Simulation summary

- S2SnZn (P4mm, no. 99): rev-vdW-DF2 formation energy -0.40 eV/atom